GeAs$_{3}$ (space group R-3m) by r2SCAN+rVV10 → number of electrons in occupied 4p states per As atom 3.2, centre of gravity of the occupied As 4p states with respect to the Fermi energy -3.76 eV
Mn$_{6}$VO$_{12}$ (space group R-3) by r2SCAN+U → number of electrons in occupied 3d states per Mn atom 4.9, centre of gravity of the occupied Mn 3d states with respect to the Fermi energy -3.91 eV, number of electrons in occupied 3d states per V atom 2.8, centre of gravity of the occupied V 3d states with respect to the Fermi energy -4.47 eV, number of electrons in occupied 2p states per O atom 5.0, centre of gravity of the occupied O 2p states with respect to the Fermi energy -3.78 eV
BaZn3Al4 (space group P4/mmm) by r2SCAN → number of electrons in occupied 5p states per Ba atom 6.0, centre of gravity of the occupied Ba 5p states with respect to the Fermi energy -13.23 eV, number of electrons in occupied 3d states per Zn atom 9.9, centre of gravity of the occupied Zn 3d states with respect to the Fermi energy -7.56 eV, number of electrons in occupied 3p states per Al atom 2.6, centre of gravity of the occupied Al 3p states with respect to the Fermi energy -3.09 eV
Ba$_{2}$AuGa$_{3}$Ge$_{4}$ (space group P-4m2) by r2SCAN → number of electrons in occupied 4p states per Ga atom 2.2, centre of gravity of the occupied Ga 4p states with respect to the Fermi energy -4.22 eV, number of electrons in occupied 4s states per Ge atom 1.5, centre of gravity of the occupied Ge 4s states with respect to the Fermi energy -8.46 eV, number of electrons in occupied 4p states per Ge atom 3.0, centre of gravity of the occupied Ge 4p states with respect to the Fermi energy -3.16 eV